Computed values

According to r2SCAN+rVV10, the etch step *NH + HCl(g) → Cl (on 1 Ga) + *NH-H (HCl splitting its H-Cl bond) on GaN(10-10) surface with one terminal Ga-F bond per top-layer Ga and one terminal N-H bond per top-layer N (0.99 nm² slab model) has a length of the new N-H bond in the product of 1.03 Å.
According to DFT-r2SCAN, an In atom (bonded to 5 O; to 6 O without the defect; 3.95 Å from the defect) at an O vacancy holding two H (charge +2; as one H on metal and a hydroxyl; the missing O was bonded to 1 In, 1 Ga and 2 Zn; nearest metals Ga at 1.8 Å, Zn at 2.1 Å, In at 2.3 Å, Zn at 2.5 Å and Zn at 3.3 Å) in non-crystalline InGaZnO4 formed by cooling at 270 kelvin per picosecond (remark: not checked against measurements; a learned potential made the glass; without the cell's charged background, about 0.2 eV higher per unit of positive charge; with the core hole its sign may differ) has an initial-state In 1s binding-energy shift (relative to its element's mean in the defect-free film) of 0.13 eV and an initial-state In 1s binding-energy shift (relative to the same atom without the defect) of 0.17 eV.